gaseous IrCp(PH3), name: (cyclopentadienyl)(phosphine)iridium by G0W0@ωB97X-D3(BJ)//ωB97X-D3(BJ) (remark: not checked against measurements) => binding energy of occupied level 13, counted from the highest, with levels of like energy grouped 12.1 eV, binding energy of occupied level 14, counted from the highest, with levels of like energy grouped 13.1 eV, binding energy of occupied level 15, counted from the highest, with levels of like energy grouped 13.9 eV, binding energy of occupied level 16, counted from the highest, with levels of like energy grouped 13.9 eV, binding energy of occupied level 17, counted from the highest, with levels of like energy grouped 14.0 eV, binding energy of occupied level 18, counted from the highest, with levels of like energy grouped 14.1 eV
gaseous WF5(NEtMe), name: (ethylmethylamido)pentafluorotungsten by G0W0@ωB97X-D3(BJ)//ωB97X-D3(BJ) (remark: not checked against measurements) => binding energy of occupied level 13, counted from the highest, with levels of like energy grouped 15.9 eV, binding energy of occupied level 14, counted from the highest, with levels of like energy grouped 16.3 eV, binding energy of occupied level 15, counted from the highest, with levels of like energy grouped 17.0 eV, binding energy of occupied level 16, counted from the highest, with levels of like energy grouped 17.2 eV, binding energy of occupied level 17, counted from the highest, with levels of like energy grouped 17.4 eV, binding energy of occupied level 18, counted from the highest, with levels of like energy grouped 17.7 eV
gaseous GeMe3(NiPr2), name: (diisopropylamino)trimethylgermane by G0W0@ωB97X-D3(BJ)//ωB97X-D3(BJ) => binding energy of occupied level 13, counted from the highest, with levels of like energy grouped 15.9 eV, binding energy of occupied level 14, counted from the highest, with levels of like energy grouped 16.5 eV, binding energy of occupied level 15, counted from the highest, with levels of like energy grouped 18.2 eV, binding energy of occupied level 16, counted from the highest, with levels of like energy grouped 19.6 eV
gaseous InCl(OtBu), name: (tert-butoxo)chloroindium by G0W0@ωB97X-D3(BJ)//ωB97X-D3(BJ) (remark: not checked against measurements) => binding energy of occupied level 13, counted from the highest, with levels of like energy grouped 15.9 eV, binding energy of occupied level 14, counted from the highest, with levels of like energy grouped 18.3 eV, binding energy of occupied level 15, counted from the highest, with levels of like energy grouped 22.6 eV, binding energy of occupied level 16, counted from the highest, with levels of like energy grouped 23.7 eV, binding energy of occupied level 17, counted from the highest, with levels of like energy grouped 24.4 eV, binding energy of occupied level 18, counted from the highest, with levels of like energy grouped 25.1 eV
gaseous Ru(C6H6)(C4H6), name: (benzene)(butadiene)ruthenium by G0W0@ωB97X-D3(BJ)//ωB97X-D3(BJ) (remark: not checked against measurements) => binding energy of occupied level 13, counted from the highest, with levels of like energy grouped 14.3 eV, binding energy of occupied level 14, counted from the highest, with levels of like energy grouped 15.2 eV, binding energy of occupied level 15, counted from the highest, with levels of like energy grouped 15.2 eV, binding energy of occupied level 16, counted from the highest, with levels of like energy grouped 16.1 eV, binding energy of occupied level 17, counted from the highest, with levels of like energy grouped 16.2 eV, binding energy of occupied level 18, counted from the highest, with levels of like energy grouped 17.0 eV
gaseous ZrCl3(NSi2H6), name: trichloro(disilylamido)zirconium by G0W0@ωB97X-D3(BJ)//ωB97X-D3(BJ) (remark: not checked against measurements) => binding energy of occupied level 13, counted from the highest, with levels of like energy grouped 24.4 eV, binding energy of occupied level 14, counted from the highest, with levels of like energy grouped 25.7 eV, binding energy of occupied level 15, counted from the highest, with levels of like energy grouped 38.4 eV
gaseous TiEtCl2, name: dichloro(ethyl)titanium by G0W0@ωB97X-D3(BJ)//ωB97X-D3(BJ) (remark: not checked against measurements) => binding energy of occupied level 13, counted from the highest, with levels of like energy grouped 20.8 eV, binding energy of occupied level 14, counted from the highest, with levels of like energy grouped 24.0 eV, binding energy of occupied level 15, counted from the highest, with levels of like energy grouped 24.5 eV, binding energy of occupied level 16, counted from the highest, with levels of like energy grouped 24.8 eV
gaseous SiCl2(NEtMe), name: dichloro(ethylmethylamido)silicon by G0W0@ωB97X-D3(BJ)//ωB97X-D3(BJ) (remark: not checked against measurements) => binding energy of occupied level 13, counted from the highest, with levels of like energy grouped 13.7 eV, binding energy of occupied level 14, counted from the highest, with levels of like energy grouped 14.5 eV, binding energy of occupied level 15, counted from the highest, with levels of like energy grouped 15.5 eV, binding energy of occupied level 16, counted from the highest, with levels of like energy grouped 15.9 eV, binding energy of occupied level 17, counted from the highest, with levels of like energy grouped 16.3 eV, binding energy of occupied level 18, counted from the highest, with levels of like energy grouped 17.7 eV
gaseous Zn(MeCp), name: (methylcyclopentadienyl)zinc by G0W0@ωB97X-D3(BJ)//ωB97X-D3(BJ) (remark: not checked against measurements) => binding energy of occupied level 13, counted from the highest, with levels of like energy grouped 17.0 eV, binding energy of occupied level 14, counted from the highest, with levels of like energy grouped 17.7 eV, binding energy of occupied level 15, counted from the highest, with levels of like energy grouped 18.0 eV, binding energy of occupied level 16, counted from the highest, with levels of like energy grouped 21.3 eV, binding energy of occupied level 17, counted from the highest, with levels of like energy grouped 22.3 eV, binding energy of occupied level 18, counted from the highest, with levels of like energy grouped 23.8 eV
gaseous RuCl3(OH), name: trichloro(hydroxo)ruthenium by G0W0@ωB97X-D3(BJ)//ωB97X-D3(BJ) (remark: not checked against measurements) => binding energy of occupied level 13, counted from the highest, with levels of like energy grouped 18.1 eV, binding energy of occupied level 14, counted from the highest, with levels of like energy grouped 24.7 eV, binding energy of occupied level 15, counted from the highest, with levels of like energy grouped 25.4 eV, binding energy of occupied level 16, counted from the highest, with levels of like energy grouped 31.7 eV
gaseous Ni(OAc)2, name: bis(acetato)nickel by G0W0@ωB97X-D3(BJ)//ωB97X-D3(BJ) (remark: not checked against measurements; a ground state's spin is unsure) => binding energy of occupied level 13, counted from the highest, with levels of like energy grouped 13.3 eV, binding energy of occupied level 14, counted from the highest, with levels of like energy grouped 13.5 eV, binding energy of occupied level 15, counted from the highest, with levels of like energy grouped 14.0 eV, binding energy of occupied level 16, counted from the highest, with levels of like energy grouped 14.1 eV, binding energy of occupied level 17, counted from the highest, with levels of like energy grouped 14.3 eV, binding energy of occupied level 18, counted from the highest, with levels of like energy grouped 14.5 eV
gaseous TaF4(OH), name: tetrafluoro(hydroxo)tantalum by G0W0@ωB97X-D3(BJ)//ωB97X-D3(BJ) (remark: not checked against measurements) => binding energy of occupied level 13, counted from the highest, with levels of like energy grouped 37.0 eV
gaseous TiCl3(Me-amd), name: trichloro(N,N'-dimethylacetamidinato)titanium by G0W0@ωB97X-D3(BJ)//ωB97X-D3(BJ) (remark: not checked against measurements) => binding energy of occupied level 13, counted from the highest, with levels of like energy grouped 15.5 eV, binding energy of occupied level 14, counted from the highest, with levels of like energy grouped 16.5 eV, binding energy of occupied level 15, counted from the highest, with levels of like energy grouped 17.1 eV, binding energy of occupied level 16, counted from the highest, with levels of like energy grouped 18.2 eV, binding energy of occupied level 17, counted from the highest, with levels of like energy grouped 21.9 eV, binding energy of occupied level 18, counted from the highest, with levels of like energy grouped 23.8 eV
gaseous LaCp2Br, name: bromobis(cyclopentadienyl)lanthanum by G0W0@ωB97X-D3(BJ)//ωB97X-D3(BJ) (remark: not checked against measurements) => binding energy of occupied level 13, counted from the highest, with levels of like energy grouped 22.1 eV, binding energy of occupied level 14, counted from the highest, with levels of like energy grouped 22.5 eV, binding energy of occupied level 15, counted from the highest, with levels of like energy grouped 24.5 eV, binding energy of occupied level 16, counted from the highest, with levels of like energy grouped 25.5 eV, binding energy of occupied level 17, counted from the highest, with levels of like energy grouped 27.4 eV
gaseous Rh(MeCp)2, name: bis(methylcyclopentadienyl)rhodium by G0W0@ωB97X-D3(BJ)//ωB97X-D3(BJ) (remark: not checked against measurements) => binding energy of occupied level 13, counted from the highest, with levels of like energy grouped 12.3 eV, binding energy of occupied level 14, counted from the highest, with levels of like energy grouped 12.6 eV, binding energy of occupied level 15, counted from the highest, with levels of like energy grouped 13.2 eV, binding energy of occupied level 16, counted from the highest, with levels of like energy grouped 13.3 eV, binding energy of occupied level 17, counted from the highest, with levels of like energy grouped 13.6 eV, binding energy of occupied level 18, counted from the highest, with levels of like energy grouped 13.9 eV
gaseous MnCl3, name: manganese trichloride by G0W0@ωB97X-D3(BJ)//ωB97X-D3(BJ) (remark: not checked against measurements) => binding energy of occupied level 13, counted from the highest, with levels of like energy grouped 14.3 eV, binding energy of occupied level 14, counted from the highest, with levels of like energy grouped 14.4 eV, binding energy of occupied level 15, counted from the highest, with levels of like energy grouped 14.8 eV, binding energy of occupied level 16, counted from the highest, with levels of like energy grouped 15.1 eV, binding energy of occupied level 17, counted from the highest, with levels of like energy grouped 15.4 eV, binding energy of occupied level 18, counted from the highest, with levels of like energy grouped 25.0 eV
gaseous Ir(hfac)(cod), name: (1,5-cyclooctadiene)(hexafluoroacetylacetonato)iridium by G0W0@ωB97X-D3(BJ)//ωB97X-D3(BJ) (remark: not checked against measurements) => binding energy of occupied level 13, counted from the highest, with levels of like energy grouped 14.1 eV, binding energy of occupied level 14, counted from the highest, with levels of like energy grouped 14.2 eV, binding energy of occupied level 15, counted from the highest, with levels of like energy grouped 14.8 eV, binding energy of occupied level 16, counted from the highest, with levels of like energy grouped 14.9 eV, binding energy of occupied level 17, counted from the highest, with levels of like energy grouped 15.3 eV, binding energy of occupied level 18, counted from the highest, with levels of like energy grouped 15.3 eV
gaseous POBr2, name: dibromooxophosphorus by G0W0@ωB97X-D3(BJ)//ωB97X-D3(BJ) (remark: not checked against measurements) => binding energy of occupied level 13, counted from the highest, with levels of like energy grouped 15.1 eV, binding energy of occupied level 14, counted from the highest, with levels of like energy grouped 15.2 eV, binding energy of occupied level 15, counted from the highest, with levels of like energy grouped 18.5 eV, binding energy of occupied level 16, counted from the highest, with levels of like energy grouped 19.1 eV, binding energy of occupied level 17, counted from the highest, with levels of like energy grouped 25.0 eV, binding energy of occupied level 18, counted from the highest, with levels of like energy grouped 25.8 eV
gaseous HfCl4(NMe3), name: tetrachloro(trimethylamine)hafnium by G0W0@ωB97X-D3(BJ)//ωB97X-D3(BJ) (remark: not checked against measurements) => binding energy of occupied level 13, counted from the highest, with levels of like energy grouped 17.6 eV, binding energy of occupied level 14, counted from the highest, with levels of like energy grouped 21.0 eV, binding energy of occupied level 15, counted from the highest, with levels of like energy grouped 23.8 eV, binding energy of occupied level 16, counted from the highest, with levels of like energy grouped 24.0 eV, binding energy of occupied level 17, counted from the highest, with levels of like energy grouped 24.4 eV, binding energy of occupied level 18, counted from the highest, with levels of like energy grouped 29.9 eV
gaseous HiPr-fmd, name: N,N'-diisopropylformamidine by G0W0@ωB97X-D3(BJ)//ωB97X-D3(BJ) => binding energy of occupied level 13, counted from the highest, with levels of like energy grouped 16.5 eV, binding energy of occupied level 14, counted from the highest, with levels of like energy grouped 17.1 eV, binding energy of occupied level 15, counted from the highest, with levels of like energy grouped 18.3 eV, binding energy of occupied level 16, counted from the highest, with levels of like energy grouped 19.7 eV
gaseous Mn(allyl)2, name: bis(allyl)manganese by G0W0@ωB97X-D3(BJ)//ωB97X-D3(BJ) (remark: not checked against measurements; a ground state's spin is unsure) => binding energy of occupied level 13, counted from the highest, with levels of like energy grouped 12.9 eV, binding energy of occupied level 14, counted from the highest, with levels of like energy grouped 13.0 eV, binding energy of occupied level 15, counted from the highest, with levels of like energy grouped 13.0 eV, binding energy of occupied level 16, counted from the highest, with levels of like energy grouped 13.2 eV, binding energy of occupied level 17, counted from the highest, with levels of like energy grouped 13.3 eV, binding energy of occupied level 18, counted from the highest, with levels of like energy grouped 13.4 eV
gaseous TaCl(OEt), name: chloro(ethoxo)tantalum by G0W0@ωB97X-D3(BJ)//ωB97X-D3(BJ) (remark: not checked against measurements; a ground state's spin is unsure; spin-contaminated) => binding energy of occupied level 13, counted from the highest, with levels of like energy grouped 21.1 eV, binding energy of occupied level 14, counted from the highest, with levels of like energy grouped 24.4 eV, binding energy of occupied level 15, counted from the highest, with levels of like energy grouped 24.5 eV, binding energy of occupied level 16, counted from the highest, with levels of like energy grouped 31.1 eV
gaseous CrBr3, name: chromium tribromide by G0W0@ωB97X-D3(BJ)//ωB97X-D3(BJ) (remark: not checked against measurements) => binding energy of occupied level 13, counted from the highest, with levels of like energy grouped 24.2 eV, binding energy of occupied level 14, counted from the highest, with levels of like energy grouped 24.4 eV
gaseous MoCl5(NHMe), name: pentachloro(methylamido)molybdenum by G0W0@ωB97X-D3(BJ)//ωB97X-D3(BJ) (remark: not checked against measurements) => binding energy of occupied level 13, counted from the highest, with levels of like energy grouped 14.6 eV, binding energy of occupied level 14, counted from the highest, with levels of like energy grouped 16.0 eV, binding energy of occupied level 15, counted from the highest, with levels of like energy grouped 16.2 eV, binding energy of occupied level 16, counted from the highest, with levels of like energy grouped 17.8 eV, binding energy of occupied level 17, counted from the highest, with levels of like energy grouped 22.7 eV, binding energy of occupied level 18, counted from the highest, with levels of like energy grouped 24.4 eV
gaseous Rh(OH)2, name: dihydroxorhodium by G0W0@ωB97X-D3(BJ)//ωB97X-D3(BJ) (remark: not checked against measurements) => binding energy of occupied level 13, counted from the highest, with levels of like energy grouped 15.8 eV, binding energy of occupied level 14, counted from the highest, with levels of like energy grouped 16.3 eV, binding energy of occupied level 15, counted from the highest, with levels of like energy grouped 17.2 eV, binding energy of occupied level 16, counted from the highest, with levels of like energy grouped 17.7 eV, binding energy of occupied level 17, counted from the highest, with levels of like energy grouped 29.8 eV, binding energy of occupied level 18, counted from the highest, with levels of like energy grouped 30.5 eV
gaseous BF3(OMe2), name: (dimethyl ether)trifluoroboron by G0W0@ωB97X-D3(BJ)//ωB97X-D3(BJ) (remark: not checked against measurements) => binding energy of occupied level 13, counted from the highest, with levels of like energy grouped 23.2 eV, binding energy of occupied level 14, counted from the highest, with levels of like energy grouped 25.1 eV, binding energy of occupied level 15, counted from the highest, with levels of like energy grouped 34.1 eV, binding energy of occupied level 16, counted from the highest, with levels of like energy grouped 36.6 eV, binding energy of occupied level 17, counted from the highest, with levels of like energy grouped 37.7 eV